Simulation summary

We ran r2SCAN on Mg on Hf's site next to a vacancy of O in HfO2 in Pca21 (remark: the host may rearrange around Mg_Hf–v_O(+2); the host may rearrange around Mg_Hf(0)) and found that its binding energy (positive if they attract) (Mg_Hf(0) + v_O(+2) → Mg_Hf–v_O(+2)) is 1.48 eV.